Crystal & System & Method & Remark & O 1s binding energy shift without final-state effects, relative to the O average in the defect-free film [eV] & O 1s binding energy shift in the initial-state approximation, relative to the same atom without the defect [eV] \\
\hline
a-InGaZnO$_{4}$ & O atom (bonded to 1 Ga and 3 Zn; 3.41 Å from the defect) at interstitial H (charge -1; as a hydroxyl; nearest metals Zn at 2.5 Å, Zn at 2.5 Å, Ga at 2.7 Å, In at 2.9 Å and Ga at 3.0 Å) & r²SCAN & not checked against measurements; a learned potential made the glass; it may ionize in a larger cell; metals trap two of the electrons, and in HSE06 such forms are almost never as stable as charge +1; without the cell's charged background, about 0.2 eV higher per unit of positive charge; with the core hole its sign may differ & -0.01 & 0.03 \\
amorphous In-Ga-Zn oxide (In:Ga:Zn = 3:1:2) & O atom (bonded to 2 In and 2 Zn; 3.99 Å from the defect) at interstitial H (charge +1; as a hydroxyl; nearest metals In at 2.6 Å, In at 2.7 Å, In at 2.7 Å, Zn at 2.9 Å and Ga at 3.0 Å) & r²SCAN & not checked against measurements; a learned potential made the glass; the structure isn't a minimum in HSE06; without the cell's charged background, about 0.2 eV higher per unit of positive charge; with the core hole its sign may differ & -0.10 & -0.02 \\